Task: estimate the ωB97M-V//ωB97X-D3(BJ) result for gaseous NiBr (name: nickel monobromide) (remark: not checked against measurements; the double hybrid and the other functionals disagree; a ground state's spin is unsure; not a one-electron transition, so may not be a spectrum's first strong band).
Answer: anion vertical electron detachment energy (VEDE) 1.57 eV

Task: estimate the CCSD(T)//ωB97X-D3(BJ) result for the gas-phase ion-pair formation e⁻ + (CH2SiH3)2 → CH2SiH3⁺ (rearranged) + CH2SiH3⁻ + e⁻ (parent molecule: 1,4-disilabutane) (remark: not checked against measurements).
Answer: thermochemical onset at 0 K 9.49 eV

Q: What does HSE06 + Boltzmann transport with a constant mean free path give for BaAl2Ge2 (I4/mmm) (r2SCAN-relaxed structure) (remark: the same calculation in r2SCAN missed its lab check)?
A: The ordinary Hall coefficient R_0 at 295 K in a weak field parallel to a (negative for electron-like carriers) is 28.3 ×10⁻¹⁰ m³/C, the low-field ordinary R_H (295 K, H ∥ c) is -3.22 ×10⁻¹⁰ m³/C and the direction-averaged ordinary low-field Hall coefficient R_H at 295 K (negative for electrons) is 17.8 ×10⁻¹⁰ m³/C.

Q: What does scalar-relativistic LDA give for an isolated neutral Ta–Bi atom pair (lowest electronic state found, relative to the separated-atom limit) (remark: not checked against measurements)?
A: The interatomic potential at 0.45 Å is 7950.1 eV, the interatomic potential at 0.5 Å is 5524.2 eV, the interatomic potential at 0.6 Å is 2847.7 eV, the interatomic potential at 0.7 Å is 1583.9 eV, the interatomic potential at 0.8 Å is 921.3 eV and the interatomic potential at 0.9 Å is 556.4 eV.

Task: estimate the PBEsol ΔSCF on r2SCAN+rVV10 geometries result for a C atom (bonded to 3 H and Si; one of 3 alike) of intact adsorbed SiHMe3 on amorphous HfO2 bearing 6.7 OH groups per square nanometer (adsorption density 0.84 nm⁻²) (remark: not checked against measurements; one small patch, and a learned potential made the glass).
Answer: core-level C 1s binding-energy shift (relative to C bonded to 3 H and Si in gaseous SiHMe3) -0.95 eV

Q: What does ωB97M-V/SMD//B3LYP-D4 give for the aqueous cleavage of the Si-O bond of Si(CH2Cl)(OH)2-OSiH3 (a cluster model of a low-k film or a silane's monolayer) by HF with H3O⁺ (explicit solvation by 3 extra waters, 1 molar etchant in preassociated form, associative channel) (remark: this method missed its lab check)?
A: The Gibbs free energy of association of the separated reactants into the reactant complex at 25 °C is 21.3 kJ mol⁻¹, the Gibbs free energy of the first transition state (Si-F bond formation and 3 H transfers) relative to the separated reactants at 25 °C is 68.3 kJ mol⁻¹, the Gibbs energy change from the separated reactants to the first intermediate (adduct) at 25 °C is 22.6 kJ mol⁻¹, the Gibbs free energy change from the separated reactants to the second intermediate, an adduct, at 25 °C is 42.2 kJ mol⁻¹, the free energy of the H-transfer transition state TS3 relative to the isolated reactants at 25 °C is 43.7 kJ mol⁻¹ and the Int3 adduct free energy vs. free reactants (25 °C) is 39.0 kJ mol⁻¹.

Q: What does ωB97M-V/SMD//B3LYP-D4 give for the first transition state in the aqueous cleavage of the Si-Ge bond of SiH2(OH)-Ge(GeH3)3 (a cluster model of SiGe) by HF (3 further explicit waters, etchant at 1 mol/L, associative path; at this point: Si-F forms and 2 H transfers)?
A: The Wiberg index of the scissile Si–Ge bond to the leaving group is 0.89, the intrinsic atomic orbital partial charge on the central silicon atom is 0.97 e, the IAO charge q(Ge) of the leaving atom is -0.19 e and the Wiberg bond order of the Si–F bond being formed is 0.32.

Q: What does r2SCAN+rVV10 give for a free-standing (010) film of 4 cation layers cut from antipolar orthorhombic (Pbca) Hf0.5Zr0.5O2 (indexed on a 10.0 × 5.2 × 5.1 Å cell, Hf and Zr in alternate planes, bare) (remark: not checked against measurements)?
A: The average bond length in cation layer 1 from the surface (averaged over both surfaces) is 2.056 Å and the average bond length in cation layer 2 from the surface (averaged over both surfaces) is 2.129 Å.

Q: What does r2SCAN on r2SCAN+rVV10 geometries give for an N atom (in C9H27N3Sn; bonded to 2 C and Sn) of reacted Sn(iPr)(NMe2)3 (turned into C9H27N3Sn (with H2 from the slab, on O)) on α-cristobalite SiO2(101) slab with single (Q3) silanols at a coverage of 4.9 nm⁻² (adsorption density 0.61 nm⁻²) (remark: other products may be lower)?
A: The Bader charge on N in the ground state is -1.28 e, the atoms-in-molecules (AIM) charge on N with the core vacancy present and its charge counted is -1.19 e and the adsorbate's uptake of Bader electrons in response to core ionisation (overstates the charge transfer) is 0.09.

Task: estimate the binary-encounter-Bethe (BEB) theory on Hartree-Fock orbitals with an ωB97M-V threshold result for gaseous Si(CH2tBu)(OMe)3 (name: trimethoxy(neopentyl)silane) (remark: not checked against measurements).
Answer: total ionisation cross section σ_ion for 10 eV electrons 0.0205 Å², total ionisation cross section σ_ion for 12 eV electrons 0.258 Å², total ionisation cross section σ_ion for 15 eV electrons 2.13 Å², total ionisation cross section σ_ion for 20 eV electrons 7.64 Å², total ionisation cross section σ_ion for 30 eV electrons 16.9 Å² and total ionisation cross section σ_ion for 50 eV electrons 25.4 Å²

Task: estimate the scalar-relativistic MP2 result for an isolated neutral La–Lu atom pair (lowest electronic state found, unrestricted calculation) (remark: unlike r2SCAN's).
Answer: N↑ − N↓ at 0.6 Å separation 2, N↑ − N↓ at 0.7 Å separation 2, N↑ − N↓ at 1.3 Å separation 0.00, N↑ − N↓ at 1.8 Å separation 0.00, N↑ − N↓ at 2.4 Å separation 0.00 and N↑ − N↓ at 2.6 Å separation 0.00

Q: What does r2SCAN+rVV10 give for NaCl-type Al0.75Sc0.25N with Si on 6.25% of cation sites, compensated by 2.08% cation-site vacancies (unstressed, disorder represented by a single Al32Sc12Si3N48 quasirandom cell) (remark: this method missed its lab check)?
A: The ΔE relative to wurtzite is 181.4 meV per formula unit.

Q: What does ωB97X-D3(BJ) give for the transition state for the abstraction channel leading to ScCl2 + SiH3Cl in the gas-phase reaction of ScCl3 with SiH3 (doublet pathway)?
A: The r_Sc–Cl (breaking bond) is 2.47 Å, the MBO(Sc–Cl) for the breaking bond is 0.50, the length of the developing silicon–chlorine bond is 2.24 Å and the Mayer bond order of the forming Si-Cl bond is 0.74.

Q: What does DD-PBE0 give for a substitutional chlorine impurity (Cl_O) in an amorphous oxide of In and Zn in the atomic ratio 5:1 (for E_F at the conduction band minimum and ½Cl2 and ½O2 reservoirs, at the oxygen site formerly bound to indium at 2.04, 2.07 and 2.11 Å) (remark: a learned potential made the glass; not checked against measurements; one site in one model)?
A: The defect formation energy E^f[X^q] for q = +1 is 1.29 eV and the defect formation energy E^f[X^q] for q = -1 is 4.26 eV.

Task: estimate the r²SCAN result for Ni-terminated NiAl(100) surface, CsCl structure type, atomically flat and clean (1×1 lateral periodicity).
Answer: first interlayer spacing relaxation (negative if contracted) -10.7 %

Q: What does LAK on r2SCAN geometries give for a Zn atom (neighbours O at 1.93, 1.97 and 2.02 Å; H at 2.25 Å; nearest metal Zn at 2.89 Å; 2.18 Å from the defect) at an O vacancy holding one H (charge 0; as H on metal; the missing O was bonded to 1 Ga and 3 Zn; nearest metals Ga at 1.8 Å, Zn at 2.1 Å, Zn at 2.2 Å, Zn at 3.0 Å and Ga at 3.3 Å) in amorphous oxide of Ga and Zn in the atomic ratio 1:2 (remark: not checked against measurements; a learned potential made the glass; the isotropic part lacks core polarization; this form is never the stable one in HSE06)?
A: The ⁶⁷Zn isotropic hf coupling is 66.6 MHz, the principal value of A(⁶⁷Zn) with the smallest magnitude is 60.6 MHz, the ⁶⁷Zn HFC tensor principal value of intermediate magnitude is 66.0 MHz and the principal ⁶⁷Zn hyperfine coupling constant of largest magnitude is 73.2 MHz.